Relaxed structures from a DFT study of Ca on Al's site next to Mg on Al's site in AlN (P63mc)

They can include metastable forms, forms that only their symmetry keeps from distorting, and reference structures, such as a clean host or a free molecule. Many lattices were held, and may come from another functional. Learned potentials proposed many of the starting structures, and made any amorphous part.

A supercell with the defect (78 Al, 1 Ca, 1 Mg and 80 N atoms, net moment 2 μB), relaxed in HSE06:
160
Lattice="-12.4285 0 0 6.2142 -5.3817 9.9579 -1.5536 13.4542 0" pbc="T T T"
Al -12.412 1.8 0.019
Al -9.314 1.794 0.005
Al -6.215 1.801 0.035
Al -3.105 1.795 0.029
Al -7.768 4.485 0.001
Al -4.676 4.492 0.018
Al -1.541 4.488 0.01
Al -6.219 7.178 0
Al -10.87 9.872 0.03
Al -3.111 12.545 0.016
Al -6.212 12.55 0.036
N -10.89 -0.885 1.881
N -7.752 -0.888 1.888
N -4.66 -0.917 1.933
N -1.559 -0.898 1.91
N -9.32 1.791 1.905
N -6.224 1.806 1.929
N -3.092 1.801 1.928
N 0.002 1.8 1.909
N -10.874 4.475 1.897
N -7.767 4.48 1.899
N -4.664 4.487 1.912
N -1.554 4.475 1.899
N -0.008 7.139 1.864
N -9.32 7.154 1.88
N -6.218 7.174 1.9
N -3.113 7.171 1.887
N -7.761 9.87 1.883
N -4.67 9.867 1.888
N -1.587 9.877 1.863
N -10.89 9.86 1.979
Al -0.06 8.935 2.354
Al -10.876 0.905 2.494
Al -7.764 0.902 2.504
Al -4.659 0.895 2.472
Al -1.55 0.9 2.497
Al -9.317 3.585 2.489
Al -6.216 3.591 2.505
Al -3.11 3.586 2.497
Al 0 3.59 2.494
Al -10.869 6.269 2.47
Al -7.765 6.269 2.492
Al -4.666 6.279 2.493
Al -1.571 6.262 2.468
Al -9.28 8.939 2.489
Al -6.217 8.969 2.487
Al -3.13 8.964 2.462
Al -10.875 11.717 2.491
Al -7.772 11.654 2.499
Al -4.661 11.653 2.5
Al -1.554 11.668 2.475
N -9.326 -1.562 4.334
N -0.378 8.752 4.256
N -9.134 8.85 4.333
N -6.219 -1.8 4.401
N -3.098 -1.795 4.4
N 0.007 -1.779 4.375
N -7.745 0.94 4.4
N -4.658 0.891 4.388
N -1.553 0.906 4.396
N 1.53 0.952 4.39
N -9.315 3.59 4.39
N -6.2 3.589 4.401
N -3.121 3.578 4.395
N -0.008 3.606 4.394
N -7.738 6.231 4.392
N -1.605 6.231 4.362
N -4.663 6.273 4.391
N 1.563 6.276 4.37
N -6.182 8.961 4.384
N -3.156 8.951 4.357
Al -7.76 -0.851 4.972
Al -4.662 -0.899 4.974
Al -1.556 -0.88 4.985
Al 1.548 -0.83 4.974
Al -9.319 1.798 4.976
Al -6.194 1.804 4.981
Al -3.115 1.787 4.978
Al -0.013 1.817 4.984
Al -7.754 4.461 4.987
Al -4.66 4.486 4.987
Al -1.578 4.453 4.989
Al 1.562 4.475 4.979
Al -0.043 7.012 4.995
Al -9.274 7.135 4.97
Al -6.211 7.17 4.977
Al -3.123 7.167 4.98
Al -7.734 9.847 4.973
Ca 1.441 9.807 4.961
Al -4.678 9.871 4.987
Al -1.706 9.916 5.001
N -0.111 -3.515 6.833
N 0.003 7.037 6.828
N -6.189 -3.593 6.88
N -3.121 -3.585 6.88
N -7.751 -0.872 6.881
N -4.66 -0.9 6.876
N -1.563 -0.872 6.88
N 1.55 -0.883 6.883
N -6.202 1.804 6.888
N -3.114 1.795 6.881
N -0.006 1.801 6.881
N 3.108 1.788 6.878
N -7.761 4.472 6.891
N -4.66 4.489 6.889
N -1.573 4.459 6.884
N 1.566 4.463 6.875
N -9.314 7.164 6.88
N -6.209 7.172 6.883
N -3.105 7.179 6.88
N 3.213 -3.526 7.198
Al -6.21 -1.796 7.464
Al -3.105 -1.79 7.466
Al -0.016 -1.78 7.472
Al 3.122 -1.684 7.529
Al -7.757 0.914 7.46
Al -4.657 0.889 7.462
Al -1.559 0.909 7.469
Al 1.544 0.912 7.469
Al -6.203 3.591 7.48
Al -3.12 3.58 7.481
Al -0.002 3.591 7.466
Al 3.109 3.577 7.464
Al -7.759 6.267 7.464
Al -4.655 6.279 7.478
Al -1.555 6.254 7.467
Al 1.554 6.258 7.467
Al -9.223 8.927 7.531
Mg -0.095 8.911 7.537
Al -6.201 8.967 7.473
Al -3.122 8.984 7.471
N -4.655 -4.481 9.37
N -1.549 -4.479 9.37
N 4.68 -4.492 9.412
N -6.213 -1.796 9.367
N -3.104 -1.795 9.368
N -0.001 -1.79 9.375
N 3.106 -1.774 9.41
N -4.657 0.888 9.359
N -1.553 0.898 9.367
N 1.547 0.899 9.369
N 4.656 0.895 9.36
N -6.21 3.59 9.394
N -3.116 3.589 9.386
N -0.003 3.588 9.363
N 3.099 3.583 9.361
N -7.77 6.283 9.36
N -4.657 6.277 9.384
N -1.549 6.279 9.365
N 1.554 6.277 9.371
N 1.556 -4.486 9.542
Al -6.213 1.774 9.928
Al 3.102 1.79 9.948
Al 4.643 4.491 9.928
Al -4.656 -0.904 9.954
Al -3.107 1.785 9.951
Al -1.551 4.488 9.953
Al 1.546 4.484 9.951
Al -6.217 7.181 9.952
Al -3.094 7.183 9.955

A supercell with the defect (78 Al, 1 Ca, 1 Mg and 80 N atoms), relaxed in HSE06:
160
Lattice="-12.4285 0 0 6.2142 -5.3817 9.9579 -1.5536 13.4542 0" pbc="T T T"
Al -3.109 1.804 0.003
Al -6.223 12.559 0.002
N -1.763 -0.771 1.82
N -1.556 9.445 1.752
N -7.725 -0.888 1.89
N -4.7 -0.888 1.897
N -10.538 -0.699 1.891
N -9.288 1.843 1.897
N -6.217 1.804 1.896
N -3.136 1.841 1.898
N -0.008 1.799 1.903
N -10.873 4.474 1.9
N -7.757 4.506 1.9
N -4.677 4.491 1.898
N -1.561 4.486 1.897
N -3.128 7.131 1.89
N 0.014 7.125 1.884
N -9.322 7.17 1.902
N -6.218 7.188 1.901
N -10.883 9.864 1.9
N -7.773 9.868 1.899
N -4.661 9.876 1.894
Ca -1.495 11.612 2.288
Al -7.76 0.905 2.481
Al -4.665 0.907 2.479
Al -1.598 0.931 2.483
Al -10.844 1.027 2.525
Al -9.301 3.619 2.491
Al -6.22 3.589 2.488
Al -3.122 3.607 2.487
Al -0.012 3.594 2.485
Al -10.856 6.251 2.491
Al -7.761 6.289 2.497
Al -4.693 6.263 2.497
Al -1.558 6.263 2.486
Al -3.204 8.884 2.515
Al 0.088 8.868 2.519
Al -9.311 8.958 2.487
Al -6.224 8.976 2.492
Al -10.749 11.638 2.534
Al -7.756 11.661 2.494
Al -4.702 11.694 2.486
N -9.309 -1.801 4.41
N -6.215 -1.791 4.389
N -3.11 -1.787 4.385
N -7.771 0.896 4.383
N -4.662 0.9 4.383
N -1.559 0.905 4.389
N 1.549 0.914 4.407
N -9.319 3.597 4.393
N -6.221 3.59 4.39
N -3.11 3.595 4.384
N -0.006 3.593 4.384
N -7.766 6.286 4.401
N -4.67 6.287 4.396
N -1.556 6.282 4.38
N 1.552 6.281 4.387
N -9.327 8.969 4.384
N -6.213 8.971 4.394
N -3.106 8.973 4.382
N -0.001 8.967 4.388
N 0.013 -1.799 4.543
Al -7.759 -0.892 4.993
Al -4.659 -0.893 4.979
Al -1.547 -0.894 4.991
Al 1.556 -0.892 5.012
Al -9.316 1.797 4.98
Al -6.215 1.79 4.968
Al -3.111 1.797 4.975
Al -0.014 1.799 4.985
Al -7.767 4.492 4.987
Al -4.662 4.483 4.969
Al -1.56 4.486 4.977
Al 1.546 4.484 4.971
Al -9.322 7.177 4.985
Al -6.219 7.182 5.012
Al -3.107 7.175 4.981
Al -0.005 7.168 4.985
Al -7.771 9.872 4.973
Al -4.659 9.882 4.979
Al -1.554 9.87 5.023
Al 1.553 9.864 4.996
N -6.226 -3.576 6.856
N -3.093 -3.577 6.864
N 0 -3.61 6.91
N 3.098 -3.587 6.883
N -7.768 -0.895 6.884
N -4.663 -0.899 6.877
N -1.565 -0.883 6.895
N 1.57 -0.887 6.905
N -6.215 1.781 6.866
N -3.11 1.795 6.875
N -0.004 1.798 6.882
N 3.105 1.786 6.87
N -7.773 4.479 6.894
N -4.657 4.473 6.854
N -1.558 4.487 6.875
N 1.542 4.483 6.863
N -9.33 7.178 6.882
N -6.222 7.177 6.93
N -3.1 7.181 6.862
N -0.005 7.177 6.869
Al -0.002 -1.792 7.442
Al -6.199 3.575 7.433
Al 3.083 3.574 7.436
Al -6.215 -1.79 7.472
Al -3.105 -1.786 7.474
Al 3.109 -1.791 7.479
Al -7.77 0.896 7.464
Al -4.657 0.893 7.461
Al -1.558 0.902 7.473
Al 1.548 0.899 7.471
Al -3.107 3.585 7.467
Al -0.008 3.59 7.467
Al -7.795 6.274 7.506
Al -4.634 6.261 7.463
Al -1.555 6.281 7.468
Al 1.539 6.276 7.456
Al -6.214 9.014 7.464
Al -3.114 8.965 7.479
Al 0.001 8.963 7.485
Al 3.107 8.981 7.46
N 4.657 -4.457 9.344
N -4.66 -4.312 9.313
N 3.057 3.54 9.327
N -6.192 3.561 9.328
N -4.528 6.198 9.312
N 1.509 6.269 9.338
N -1.559 -4.485 9.376
N 1.556 -4.483 9.379
N -6.23 -1.761 9.37
N -3.091 -1.76 9.369
N -0.002 -1.795 9.358
N 3.102 -1.785 9.373
N -4.655 0.892 9.362
N -1.547 0.904 9.371
N 1.537 0.89 9.368
N 4.652 0.904 9.365
N -3.094 3.561 9.37
N -0.006 3.588 9.367
N 4.536 6.202 9.42
N -1.535 6.277 9.36
Al 4.635 4.399 9.793
Mg -6.178 7.209 9.788
Al -6.215 -3.562 9.945
Al -3.107 -3.554 9.944
Al 1.542 -0.902 9.949
Al -6.207 1.775 9.934
Al 3.085 1.769 9.942
Al -4.641 4.476 9.931
Al -1.557 4.487 9.948
Al 1.542 4.489 9.938
Al -3.091 7.163 9.94
Al 3.027 7.203 9.929
Al -0.004 -3.585 9.95
Al -4.659 -0.901 9.95
Al -1.541 -0.886 9.95
Al 4.651 -0.89 9.955
Al -3.101 1.781 9.954
Al -0.004 1.8 9.955
